In the lab, CaTiO3 (I4/mcm) shows a = 5.498, c = 7.783 Å (tetragonal I4/mcm, high-temperature phase, above 1498 K transition). In the lab, CaTiO3 (Pnma) shows a density of 4.1 g/cm³ (293 K). At the HSE06 hybrid DFT level, tetragonal CaTiO3 (space group I4/mcm) shows a lattice constant a of 5.362 Å, a lattice constant c of 7.754 Å, a density of 4.051 g/cm³, a mean distance to the nearest neighbour of 2.039 Å and a mean distance from Ca to its 8 nearest neighbours of 2.558 Å.
According to rVV10, a sheet of VPt3S4Se4 (space group Pm) (2 layers) (remark: doubtful) has an ionization energy of 5.48 eV.
According to PBEsol+U, the (010) facet of AgCoF4 (space group Cmmm) (film 7.2 angstroms in thickness) (remark: not the ground state) has a magnetic moment of 0.67 μB per atom.
According to r²SCAN+rVV10, substitutional manganese on the gold site (Mn_Au) in A15 Ta3Au (1 in every 8 substituted) (remark: doubtful: it includes the strain energy of another functional's geometry) has a substitution energy of -0.19 eV.
At the r2SCAN meta-GGA level, Y8AuGe5 (space group I-4) shows a density of states within about 0.4 eV of the Fermi level of 0.481 states/eV per atom.
According to r2SCAN meta-GGA, substitutional tin on the arsenic site (Sn_As) in B4P2AsSb (space group Cm) (1 in every 4 substituted) has a lattice constant a of 11.25 Å, a lattice constant b of 3.369 Å, a lattice constant c of 5.921 Å, a mean distance from the doped site to its 4 nearest neighbours of 2.243 Å and a change in volume per atom of 1.546 %.
At the r2SCAN meta-GGA level, a neutral Xe interstitial in Sr2CaIr (space group Pnma) (32-atom cell) shows a largest shift of a host atom of 0.459 Å.
At the r²SCAN+D3(BJ) level, a sheet of NbSn3S8 (space group P2/m) (2 layers) shows a mean distance to the nearest neighbour of 2.515 Å, a height between the outermost atoms of 9.080 Å and a mean spacing of the layers of 5.917 Å.